Task: estimate the r2SCAN result for an In atom (with a share of the trapped electrons; neighbours O at 2.13, 2.20, 2.29 and 2.33 Å; nearest metal Zn at 2.66 Å; 1.62 Å from the defect) at an O vacancy (charge 0; the missing O was bonded to 1 In, 2 Ga and 1 Zn; nearest metals In at 1.6 Å, Zn at 2.0 Å, Ga at 2.3 Å, Ga at 2.5 Å and Ga at 2.8 Å) in non-crystalline InGaZnO₄ (remark: not checked against measurements; a learned potential made the glass; with the core hole its sign may differ).
Answer: initial-state chemical shift of the In 1s binding energy from its mean in the defect-free film 0.05 eV and In 1s BE shift (initial state only, same atom, defective minus pristine) 0.30 eV

Q: What does PBEsol give for the band of the C-H stretch of CH2 bonded to C and N (the lower in wavenumber of 2 such; 2 modes per cell) at the reacting site after the step Si-H* + Hf(NEtMe)4 → Si-Hf(NEtMe)3* + HNEtMe on Si(100)-(2×1) with the dangling bond of each dimer atom saturated by H (in-plane cell area of 1.2 nm²) (remark: the product may have lower forms)?
A: The intensity-weighted ⟨ν̃_harm⟩ is 2872 cm^-1.

Task: estimate the r2SCAN on r2SCAN+rVV10 geometries result for a surface Ru atom (bonded to 9 Ru, and to N of the adsorbate; 0.1 Å above the adsorbate-free surface's top heavy atom) beside intact adsorbed SiMe3(NEt2) on bare Ru(0001) (coverage 0.99 per nm²).
Answer: Bader atomic charge q(Ru) in the electronic ground state 0.05 e and final-state Bader charge of Ru, including the core-hole charge -0.21 e

Q: What does r2SCAN-D4//ωB97X-D3(BJ) give for gaseous CF3CH2I (name: 1,1,1-trifluoro-2-iodoethane) (remark: not checked against measurements)?
A: The adiabatic electron affinity is 1.35 eV and the vertical detachment energy of the anion is 2.79 eV.

Task: estimate the HSE06 result for the (F_O–Si_La) defect complex in hexagonal La₂O₃ (lowest-energy configuration for each charge state) (remark: not checked against measurements).
Answer: formation enthalpy change ΔHf of the defect (q = +2, EF = E_VBM) at -1.5% hydrostatic volumetric strain 2 meV, formation enthalpy change ΔHf of the defect (q = +2, EF = E_VBM) at +1.5% hydrostatic volumetric strain -23 meV, ΔE_form (-2% biaxial strain, (001) plane, q = +2, EF at VBM) -474 meV, ΔE_form (+2% biaxial strain, (001) plane, q = +2, EF at VBM) 456 meV, change in defect formation energy at -1% strain under uniaxial stress along [100] for charge state +2, most favorable orientation, Fermi level at the VBM 4 meV and change in defect formation energy at +1% strain under uniaxial stress along [100] for charge state +2, most favorable orientation, Fermi level at the VBM 24 meV

Task: estimate the DD-PBE0 on HSE06 geometries result for the point defect Hfᵢ in m-HfO₂ (charge +3, spin 1/2, about C1 symmetry, nucleus: Hf with 7 O at 2.00 to 2.33 Å and 1 Hf at 2.56 Å, 2.56 Å from the atom with the most spin).
Answer: site spin magnetisation (Voronoi-cell integration) 0.304 electrons

Task: estimate the transition-state theory on r2SCAN+rVV10 result for the reaction O-H* + Ru(EtCp)2 → O-Ru(EtCp)* + EtCpH (Ru(EtCp)2 = bis(ethylcyclopentadienyl)ruthenium) at a full inhibitor layer of octylphosphonic acid (bound by OctPO3H2 + OH* → PC8H18O3* + H2O; 0.7 per nm²) on methylated amorphous SiO₂ with 2.8 Si-CH₃/nm² and 1.4 OH/nm² (model of SiOCH) (1.45 nm² periodic slab, gas held at 10 Pa) (remark: not checked against measurements; one patch of a glass that a learned potential made; the slab may have a lower form; with estimated vibrations).
Answer: log10 of the site-normalized net reaction rate in s⁻¹ at 150 °C, with competing channels neglected -23.2, log10 of the site-normalized net reaction rate in s⁻¹ at 250 °C, with competing channels neglected -17.9 and log10 of the site-normalized net reaction rate in s⁻¹ at 350 °C, with competing channels neglected -14.4

Task: estimate the r2SCAN+rVV10//rev-vdW-DF2 result for dissociation of adsorbed N₂H₄ into 2 adsorbed NH₂ on Mo(110) at a F precoverage of 7.1 nm⁻² (in-plane cell area 1.12 nm²) (remark: not checked against measurements; the layer rearranges into a higher form than its reference, and a lower one may exist).
Answer: reaction energy at infinite separation of the adsorbed species -2.29 eV